Computed values

Compound  System  Theory  Remark  Attempt frequency at 300 °C [s⁻¹]
F in-diffusion at Si-terminated tetragonal WSi₂(112)  most weakly bound F adatom at a coverage of 9.7 atoms/nm² (8 per cell), the rest remaining adsorbed, from its most stable surface site to its most stable subsurface site within 2.15 Å of the surface  rev-vdW-DF2  not checked against measurements; metastable, as a structure with another adatom moved lies lower; the saddle leads to a state with a displaced host atom; the saddle leads to a state with another adatom moved  2.7e+12